First-principles data

We ran r2SCAN on Ru-99 Mossbauer data on V₄RuIr₅ in P4/mmm, #123 and found that its Ru Mössbauer shift δ (w.r.t. Ru metal) is -0.14 mm/s, its ruthenium nuclear quadrupole coupling e²Qq is -0.12 mm/s, its principal EFG component V_zz at the Ru site is -1.49 ×10²¹ V/m² and its (V_xx − V_yy)/V_zz at the Ru site is 0.00.
We ran r2SCAN on Ru-99 Mossbauer data on Rb₂Np₃RuO₁₂ in P1̄, #2 and found that its Ru Mössbauer shift δ (w.r.t. Ru metal) is -0.19 mm/s, its ruthenium nuclear quadrupole coupling e²Qq is 0.63 mm/s, its principal EFG component V_zz at the Ru site is 8.19 ×10²¹ V/m² and its (V_xx − V_yy)/V_zz at the Ru site is 0.15.